DFT results

SevenNet-l3i5 (machine-learned potential) predicts that MgY3N (space group #167) (remark: doubtful) has a single-crystal elastic constant C44 of 36.89 GPa, a Poisson's ratio (Voigt–Reuss–Hill average) of 0.296, a polycrystalline longitudinal elastic wave velocity vl of 5.286 km/s, a transverse elastic wave velocity in the polycrystal of 2.843 km/s and an elastic Debye temperature θD of 331.2 K. HISS predicts that a (100) film of Rb3NiO2 (about 9 Å thick, with K for the outermost Rb) has a net magnetic moment μ of 0.17 Bohr magnetons per atom. HSE06 predicts that ordered Cd0.2Zn0.8S0.4Te0.6 (010) (space group #8) (6.2 Å thick film) has a surface energy σ of 0.31 J/m2. PBEsol predicts that Co2PtAl3 (101) (space group #123) (10.7 Å thick film) has a theoretical bandgap energy of 0.00 eV.